Crystal	Symmetry	Case	Method	Result
MgO	No. 225	Mg recoil, 6-fold coordinated by O, 184 atoms in the cell, 0 K, knock-on direction ≈3° from [110] and 43° from an outward bond vector, Mg atom 3.0 Å ahead and 0.1 Å off that line	r2SCAN molecular dynamics	peak kinetic energy of any non-PKA atom (35.7 eV recoil) 17.2 eV
Si₂N₂O	-	O recoil, sinoite phase, lattice parameters c < b < a, knock-on atom bound to 2 Si, supercell of 200 atoms at 0 K, launched roughly 3° off the stretching direction of one of its bonds, 29° from head-on toward a bonded neighbour, 99° from the c axis, N atom 2.7 Å ahead and 0.5 Å off the launch line	r2SCAN molecular dynamics	peak kinetic energy of any non-PKA atom (11.9 eV recoil) 4.0 eV; peak kinetic energy of any non-PKA atom (14.3 eV recoil) 4.7 eV; peak kinetic energy of any non-PKA atom (17.2 eV recoil) 5.7 eV; peak kinetic energy of any non-PKA atom (18.8 eV recoil) 6.2 eV; peak kinetic energy of any non-PKA atom (20.6 eV recoil) 6.7 eV
ordered Si₀.₅Ge₀.₅	No. 216	Si recoil, PKA bonded to 4 Ge, 144-atom supercell, 0 K, recoil along [-1 1 0.2], 43° from the direction to a bonded neighbor, impact parameter 0.5 Å relative to the Si atom 3.9 Å ahead	r2SCAN molecular dynamics	peak kinetic energy of any non-PKA atom (6.91 eV recoil) 2.0 eV; peak kinetic energy of any non-PKA atom (8.29 eV recoil) 2.2 eV; peak kinetic energy of any non-PKA atom (9.95 eV recoil) 2.4 eV; peak kinetic energy of any non-PKA atom (10.9 eV recoil) 2.5 eV; peak kinetic energy of any non-PKA atom (11.9 eV recoil) 1.2 eV
Si₃N₄	-	N recoil, β phase of Si₃N₄, site on a 3-fold axis coordinated by 3 Si, 182 atoms, T = 0 K, knock-on tilted about 3° from [112̄0] and at 22° to a bond vector from the site, aimed 0.2 Å wide of the N atom 4.8 Å ahead	r2SCAN molecular dynamics	peak kinetic energy of any non-PKA atom (11.9 eV recoil) 4.3 eV; peak kinetic energy of any non-PKA atom (17.2 eV recoil) 6.5 eV; peak kinetic energy of any non-PKA atom (20.6 eV recoil) 7.9 eV; peak kinetic energy of any non-PKA atom (24.8 eV recoil) 9.6 eV; peak kinetic energy of any non-PKA atom (29.7 eV recoil) 11.4 eV; peak kinetic energy of any non-PKA atom (32.6 eV recoil) 12.5 eV
Si	No. 227	Si recoil, coordination 4 Si, 144-atom box, 0 K, recoil angle ≈3° to [3̄1̄1̄] and 57° to a PKA-to-neighbor bond vector, impact parameter b = 0.2 Å for Si 4.5 Å ahead	r2SCAN molecular dynamics	peak kinetic energy of any non-PKA atom (20.6 eV recoil) 7.7 eV; peak kinetic energy of any non-PKA atom (22.6 eV recoil) 9.4 eV; peak kinetic energy of any non-PKA atom (24.8 eV recoil) 11.3 eV
AlN	No. 186	Al recoil, wurtzite, coordinated by 4 N, 192-atom supercell at 0 K, recoil direction about 3° from [112̄0] and 33° from the direction to a bonded neighbor, impact parameter 0.2 Å with the Al atom 3.1 Å ahead	r2SCAN molecular dynamics	peak kinetic energy of any non-PKA atom (35.7 eV recoil) 7.4 eV; peak kinetic energy of any non-PKA atom (42.8 eV recoil) 9.0 eV; peak kinetic energy of any non-PKA atom (51.4 eV recoil) 11.9 eV; peak kinetic energy of any non-PKA atom (56.3 eV recoil) 13.6 eV; peak kinetic energy of any non-PKA atom (61.6 eV recoil) 15.5 eV
GaAs	F-43m	recoiling As atom, bonded to 4 Ga, 144-atom cell at 0 K, kicked along [0.75 0.4 1], 54° from pointing at a bonded neighbour, on a line that passes 1.3 Å from the As atom 3.8 Å ahead	r2SCAN molecular dynamics	peak kinetic energy of any non-PKA atom (15.7 eV recoil) 1.0 eV; peak kinetic energy of any non-PKA atom (17.2 eV recoil) 1.2 eV
SiC	P63mc	recoiling Si atom, 4H polytype, on one of the polytype's inequivalent sites, bonded to 4 C, 192-atom cell at 0 K, kicked about 3° off the line of one of its bonds, towards that neighbour, 3° from pointing at a bonded neighbour, 109° from the c axis, on a line that passes 0.1 Å from the C atom 1.9 Å ahead	r2SCAN molecular dynamics	peak kinetic energy of any non-PKA atom (11.9 eV recoil) 5.4 eV; peak kinetic energy of any non-PKA atom (14.3 eV recoil) 6.9 eV; peak kinetic energy of any non-PKA atom (17.2 eV recoil) 8.7 eV; peak kinetic energy of any non-PKA atom (20.6 eV recoil) 10.9 eV; peak kinetic energy of any non-PKA atom (22.6 eV recoil) 12.3 eV; peak kinetic energy of any non-PKA atom (24.8 eV recoil) 13.8 eV
Ge	No. 227	Ge recoil, coordination 4 Ge, 144-atom box, 0 K, recoil angle ≈3° to [110] and 37° to a PKA-to-neighbor bond vector, impact parameter b = 0.2 Å for Ge 4.0 Å ahead	r2SCAN molecular dynamics	peak kinetic energy of any non-PKA atom (6.91 eV recoil) 1.9 eV; peak kinetic energy of any non-PKA atom (8.29 eV recoil) 2.0 eV; peak kinetic energy of any non-PKA atom (9.95 eV recoil) 2.3 eV; peak kinetic energy of any non-PKA atom (11.9 eV recoil) 2.6 eV; peak kinetic energy of any non-PKA atom (14.3 eV recoil) 3.0 eV; peak kinetic energy of any non-PKA atom (17.2 eV recoil) 3.4 eV
C	No. 227	C recoil, PKA coordinated by 4 C, 184-atom supercell, 0 K, recoil direction [-0.04 -0.73 1], 35° from the direction to a bonded neighbor, impact parameter 0.4 Å with the C atom 2.5 Å ahead	r2SCAN molecular dynamics	peak kinetic energy of any non-PKA atom (11.9 eV recoil) 2.0 eV; peak kinetic energy of any non-PKA atom (17.2 eV recoil) 2.8 eV; peak kinetic energy of any non-PKA atom (20.6 eV recoil) 3.3 eV; peak kinetic energy of any non-PKA atom (24.8 eV recoil) 3.8 eV; peak kinetic energy of any non-PKA atom (27.1 eV recoil) 4.1 eV; peak kinetic energy of any non-PKA atom (29.7 eV recoil) 4.3 eV
Al₂O₃	-	Al recoil, corundum lattice, 190-atom box at 0 K, struck atom with 6 bonds to O, knocked towards a bond partner roughly 3° off their bond line, 3° from heading straight at a bonded atom, inclined 115° to the c-axis, O atom 1.9 Å ahead lying 0.1 Å off the initial line of flight	r2SCAN molecular dynamics	peak kinetic energy of any non-PKA atom (39.1 eV recoil) 25.6 eV; peak kinetic energy of any non-PKA atom (42.8 eV recoil) 28.4 eV